| Compound | Space group | System | Functional | Remark | Density of states within about 0.2 eV of the Fermi level [states/eV per atom] |
|---|---|---|---|---|---|
| hexagonal NbO₂ | P6₃/mmc, hexagonal | two-dimensional crystal, 3 ML | PBE+D3(BJ) | - | 0.726 |
| hcp Tc | P63/mmc | (10-10) surface, 11.8 Å film | vdW-DF | - | 1.075 |
| hexagonal Cr₂CO (112̄0) | P6̄m2, hexagonal | 5.4 Å thin film | AM05 | doubtful | 0.790 |
| orthorhombic LaTiGe₂ | Cmcm, orthorhombic | - | DFT-PBEsol | - | 0.665 |